- pyrochlore TaAgO3 [Fd-3m], (110) plane strained biaxially by -1.2%: hybrid DFT (HSE06) calculated Eg (direct) 3.106 eV
- WSeTe [P63mc]: DFT-LDA calculated Eg (direct) 1.413 eV
- Ti2ZrHfS8 [C2/m], with the lattice vectors of HfZrSn2S8: DFT (PBEsol) (remark: doubtful: the gap is so narrow that the bands may be crossed or inverted) calculated Eg (direct) 0.056 eV
- Sb2Te3, nanosheet: HSE06@PBE calculated Eg (direct) 1.183 eV